formula, symmetry, functional, theoretical minimum direct energy gap [eV], theoretical band gap including spin-orbit coupling [eV], theoretical lowest direct energy gap with spin–orbit effects [eV]
ScBeKTe₃, "Cmcm, no. 63", HSE06, 1.71, 1.35, 1.47